An O atom (bonded to H and C; donating an H bond to O) of intact adsorbed acetylacetone (enol) on bare InP(110) (coverage 0.68 per nm²) was studied in PBEsol ΔSCF on r²SCAN+rVV10 geometries (remark: not checked against measurements; less sure, as electrons probably drifted into a level that the hole pulls down), where its core-level O 1s binding-energy shift (relative to O bonded to H and C in gaseous Hacac) equals -0.28 eV.
Ti migration by the vacancy mechanism in Ta (Im-3m) (on Ta's site, paired with a vacancy of Ta) was studied in optB86b-vdW on r²SCAN geometries (remark: not checked against measurements), where its migration energy for three-dimensional diffusion equals 0.80 eV, its maximum saddle-point energy of the dopant-moving jumps, with the lowest dopant–vacancy pair as zero equals 0.53 eV and its impurity–vacancy binding energy (positive if attractive) equals 0.15 eV.
the gas-phase dissociative ionization e⁻ + AlH(NHMe) → AlH⁺ + NHMe + 2 e⁻ was studied in B2GP-PLYP-D3(BJ)//ωB97X-D3(BJ) (remark: not checked against measurements), where its reaction threshold energy from thermochemistry at 0 K equals 10.91 eV.
Within HSE06 hybrid DFT, V_Si near the interface of Si0.75Ge0.25 grown pseudomorphically on Si(001) (Si0.75Ge0.25 side of interface 1, d = 7.6 Å, NN = 1 Ge + 3 Si) (remark: one site in one model) is found to have a net spin polarization N↑ − N↓ in charge state -2 of 0.00 μ_B and a minimum cross-vacancy Si-Ge distance, q = -2 of 2.67 angstrom.
Within detailed balance with unit sticking on optB88-vdW//rev-vdW-DF2, CHCCHCO on the Si-terminated (111) surface of CoSi2 (remark: the same calculation in rev-vdW-DF2 missed its lab check on binding energies) is found to have a log10 of the desorption rate constant in s⁻¹ at 200 °C of -11.1, a log10 of the desorption rate constant in s⁻¹ at 300 °C of -5.6 and a log10 of the desorption rate constant in s⁻¹ at 400 °C of -1.8.
Within RPBE//rev-vdW-DF2, the reaction CH3N(CH2)CHCHN(CH2)CH3(a) → CH3N(CH2)CHCN(CH2)CH3(a) + H(a) on δ-Ni2Si(100), Ni termination, b < a < c axis convention is found to have an E_a from the adsorbed reactant of 1.42 eV.
Within ωB97M-V//ωB97X-D3(BJ), the gas-phase dissociative ionization e⁻ + MnI(CO)5 → Mn(CO)5 + I⁺ + 2 e⁻ (remark: not checked against measurements; includes a large, rough spin-orbit shift) is found to have a reaction threshold energy from thermochemistry at 0 K of 12.70 eV.
Within ωB97M-V/C-PCM//B3LYP-D4, the aqueous cleavage of the Si-O bond of Si(OSi(OH)3)2F-OSi(OH)3 (a cluster model of SiO2) by OH⁻ (3 further explicit waters, etchant at 1 mol/L, associative path) (remark: this method missed its lab check; the change with temperature is unreliable) is found to have a log₁₀(k_TST/s⁻¹) per bond (80 °C, [etchant] = 1 M) of 3.9.
Within r2SCAN meta-GGA, interstitial N2 in amorphous Ga-Zn-O (Ga:Zn = 1:1) (cavity-adjacent position occupied in the 0 charge state by molecular N2, both N atoms uncoordinated by metal, ε_F at the CBM, chemical potential taken from N2 gas) (remark: a learned potential made the glass; not checked against measurements; without dispersion; one site in one model) is found to have an E_form, charge state 0 of 0.68 eV.
an added Al atom in a-SiO2 (in the +3 charge state, mean over the most stable site of each cell) was studied in r2SCAN meta-GGA (remark: this method missed its lab check; a learned potential made the glass), where its distance from Al to its nearest neighbor equals 1.70 angstrom.
Within rev-vdW-DF2, an adlayer of atomic O on Al/Co-terminated CoAl(110) (0.91 nm² cell) is found to have a WF at 8.8 per nm² of 6.02 eV, an adsorbate Bader charge, averaged over the adlayer, at 8.8 adsorbates/nm² of -1.46 e, a WF at 11.0 per nm² of 6.22 eV and an adsorbate Bader charge, averaged over the adlayer, at 11.0 adsorbates/nm² of -1.48 e.
Within HSE06 hybrid DFT, hydrogen interstitial close to the amorphous Al2O3/amorphous In3GaZn2O8 interface (depth of 0.5 Å in amorphous In3GaZn2O8 from interface 1, 1 O neighbor(s) in charge state +1, 1 In and 1 Zn neighbor(s) in charge state -1, E_F = E_VBM of a-In3GaZn2O8, referenced to molecular H2) (remark: one site in one model; its depth differs with its charge; not checked against measurements) is found to have an E_form(q = +1) of -2.74 eV.
D023 Al3Zr (No. 139) (tetragonal D0₂₃ phase, Pearson symbol tI16) was studied in r2SCAN meta-GGA (remark: not checked against measurements), where its Zr s-state weight in the summed PDOS at E_F equals 1 %, its PDOS_Zr-p(E_F)/ΣPDOS(E_F) equals 1 %, its percentage Zr d character of the projected density of states at the Fermi level equals 58 %, its Al s-state weight in the summed PDOS at E_F equals 6 %, its PDOS_Al-p(E_F)/ΣPDOS(E_F) equals 32 % and its percentage Al d character of the projected density of states at the Fermi level equals 3 %.
Within HSE06 hybrid DFT, hexagonal close-packed Os (remark: not checked against measurements) is found to have a total Fermi surface area, summed over both spins of 53.3 Å⁻², a ⟨v_F⟩ of 9.62 ×10⁵ m/s and a density of states at the Fermi level of 0.490 states/(eV atom).
interstitial H in non-crystalline In-Zn oxide of metal ratio In:Zn = 5:1 (E_F at CBM, ½H2 as reference state, 174-atom structure no. 3) was studied in DD-PBE0 (remark: a learned potential made the glass; the activation energy is too high, to judge by measurements; corrected for the glass's own relaxation), where its sum of the lowest formation energy and the long-range migration barrier, charge +1 equals -0.24 eV.
Within r²SCAN+rVV10, the reaction Hf(NEtMe)4 → Hf(NEtMe)3* + NEtMe* (Hf(NEtMe)4 = tetrakis(ethylmethylamido)hafnium) at a full inhibitor layer of butanethiol (bound by BuSH → C4H9* + S* + ½ H2; 2.7 per nm²) on bare W(110) surface (1.48 nm² supercell) (remark: the inhibitors move aside, over an unknown barrier) is found to have a q_Bader of the reacting W atom at the transition state of 0.42 e, a q_Bader of the reacting Hf atom at the transition state of 2.36 e and a q_Bader of the reacting N atom at the transition state of -1.15 e.
SiH2I* -> SiHI* + H* on PtSi(011) with Si termination, in the b < a < c setting was studied in optB88-vdW//rev-vdW-DF2 (remark: not checked against measurements), where its reaction energy with each species adsorbed separately equals -0.28 eV.
the HCl adsorption complex on clean Ru(0001) (coverage 0.99 per nm², reacted: split into Cl (on Ru) and H (on Ru), 1 Cl-H bond opened) was studied in vdW-DF2 (remark: the same calculation in r2SCAN+rVV10 missed its lab check; other products may be lower), where its reactive adsorption energy E_ads vs. gas-phase adsorbate (more negative = stronger binding) equals -1.78 eV.
the gas-phase dissociative electron attachment e⁻ + Fe(allyl) → Fe⁻ + allyl was studied in ωB97M-V//ωB97X-D3(BJ) (remark: not checked against measurements; unsure, as CCSD(T) disagrees; a ground state's spin is unsure), where its reaction threshold energy from thermochemistry at 0 K equals 0.98 eV.
Al(CH3)2 adsorbed on Co(0001) was studied in RPBE//rev-vdW-DF2 (remark: the same calculation in rev-vdW-DF2 missed its lab check), where its energy of formation from Al(s), CH4(g) and H2(g) equals 0.92 eV.
Within HSE06 hybrid DFT, a Bi atom occupying a Si lattice site in β-N4Si3 (No. 176) (total spin moment of 0 μB in the -1 charge state and 1 μB in the -2 charge state) (remark: it has rearranged away from the named sites; such values missed their lab check) is found to have a luminescence band width at 0 K for capture of a hole by the defect with charge -2 of 0.51 eV.
Within transition-state theory with Eckart tunneling on ωB97M-V//ωB97X-D3(BJ), the gas-phase silylation Al(CH3)2Cl + SiH4 → Al(SiH3)(CH3)Cl + CH4 (remark: not checked against measurements) is found to have a log₁₀ of the second-order rate constant (cm³ molecule⁻¹ s⁻¹) in the infinite-pressure limit at 100 °C of -33.9, a log₁₀ of the second-order rate constant (cm³ molecule⁻¹ s⁻¹) in the infinite-pressure limit at 200 °C of -29.6, a log₁₀ of the second-order rate constant (cm³ molecule⁻¹ s⁻¹) in the infinite-pressure limit at 300 °C of -26.6 and a log₁₀ of the second-order rate constant (cm³ molecule⁻¹ s⁻¹) in the infinite-pressure limit at 400 °C of -24.5.
Within RPBE//r²SCAN+rVV10, the etch step (*Si)2(*SiI)SiI + HI(g) → (*Si)2SiI2 + *SiHI (HI breaking the Si-Si dimer bond) on Si(100)-(2×1) surface with every surface dimer terminated by one I per atom (1.18 nm² surface cell) (remark: r2SCAN+rVV10 missed its lab check on barriers; a lower path may exist; includes the strain of a crowded layer) is found to have an energy barrier from the adsorbed state of 2.79 eV, a transition-state energy relative to the separated reactants of 2.83 eV, an energy barrier of the back reaction from an intermediate of 1.31 eV and an overall activation energy, taken as the largest climb from any state to a later one of 2.83 eV.
Within r²SCAN + Boltzmann transport, the (111) face of face-centered cubic copper with 0.75 monolayer of copper adsorbed at random lattice positions (configurational average (2 samples), supercell area A = 89 Å²) (remark: this method missed its lab check) is found to have a 1 - p (0 for a specular surface) of 0.496 and a resistivity increase due to surface scattering times film thickness, per surface, for thick films of 5.78 μΩ cm nm.
rock salt-type Al0.83Sc0.17N:Lu (4.17% of cations) (zero pressure, one Al38Sc8Lu2N48 SQS) was studied in DFT (PBEsol) (remark: not checked against measurements), where its lattice parameter a equals 4.169 angstrom.
Within RPBE//r²SCAN+rVV10, the reaction SiH2Cl2(g) → SiHCl2* + H* (dissociative adsorption) at the two atoms of one dimer (bare Si and bare Si) on clean Si(001)-(2×1) with one Ge substituted at the closest like top-layer site that is not bonded to the reaction site (2.36 nm² surface cell) (remark: not checked against measurements) is found to have an adsorption energy before reaction (negative if bound) of 0.16 eV and an energy change on going from the separated reactants to the product of -1.62 eV.
Within DFT (PBEsol), randomly placed interstitial H atoms in TiSi2 (Fddd) (11.9 per 100 lattice sites) is found to have a crystal density of 4.10 g/cm3 and a ΔV/V_0 vs. the defect-free crystal with equal site count (uncertainty ≥ 0.5 percentage points) of 2.3 %.
Hf on Si's site next to a vacancy of O in alpha-quartz SiO2 (P3221) (charge -1, spin 1/2, about C1 symmetry, nucleus: Si with 4 O at 1.58 to 1.63 Å, 3.23 Å from the atom with the most spin) was studied in PBEsol on HSE06 geometries (remark: a lower, rearranged state exists), where its spin-up minus spin-down electron count in the atom's Voronoi cell equals 0.011 electrons.
Within r²SCAN+rVV10, Ti adatom on a free-standing 1H-MoS2 monolayer with a nearest-neighbour S divacancy in the top layer (adsorption from the upper side, 79 sheet atoms per supercell) is found to have a highest occupied level relative to vacuum on the atom side of -5.64 eV and a lowest unoccupied level relative to vacuum on the atom side of -4.72 eV.
Within r²SCAN+rVV10, a single Na atom on free-standing 1L 1H-MoS2 with one S vacancy in the upper face at ε = +4% (biaxial tension) (remark: not checked against measurements) is found to have a permeation barrier through the sheet from the upper side, relative to the adsorption site where the atom lands of 4.84 eV and a penetration barrier from below, relative to the landing site of 4.74 eV.
the formation of Ti(N(CH3)2)2Cl* and AlCl4* from Ti(N(CH3)2)2Cl2* and AlCl3* on the Al termination of γ-TiAl(110) was studied in r²SCAN+rVV10//rev-vdW-DF2 (remark: the same calculation in rev-vdW-DF2 missed its lab check; the slab's lower magnetic state isn't used; further bonds break past the saddle), where its barrier height from the separately adsorbed reactants equals 1.03 eV.
the gas-phase dissociation CuMe2⁻ → CuMe + CH3⁻ was studied in ωB97M-V//ωB97X-D3(BJ) (remark: not checked against measurements; the double hybrid and the other functionals disagree), where its D(0 K) equals 3.43 eV.